First-principles data

Cu$_2$As [P4/nmm], neutral interstitial nitrogen atom (N$_{i}$), 24-atom supercell; PBEsol; density of states within about 0.4 eV of the Fermi level 0.324 states/eV per atom
Zr$_3$O [P6$_3$22], neutral interstitial oxygen (O$_{i}$), 24-atom supercell; LDA; density of states within about 0.4 eV of the Fermi level 0.639 states/eV per atom